{"compound": "monoclinic HfO2", "space_group": "P21/c", "system": "Lu on Hf's site next to Ta on Hf's site, charge +1, spin 1/2, about C1 symmetry, nucleus: O with 2 Hf at 2.14 to 2.16 Å and 1 Lu at 2.33 Å, with the most spin", "method": "HSE06 hybrid DFT", "net p spin on the atom (in its PAW sphere) [electrons]": 0.642}
{"compound": "monoclinic ZrO2", "space_group": "P21/c", "system": "Sn on Zr's site, charge -1, spin 1/2, about C1 symmetry, nucleus: O with 3 Zr at 2.13 to 2.23 Å and 1 Sn at 2.34 Å, 2.34 Å from the atom with the most spin", "method": "HSE06 hybrid DFT", "remark": "this charge is never the stable one", "net p spin on the atom (in its PAW sphere) [electrons]": 0.034}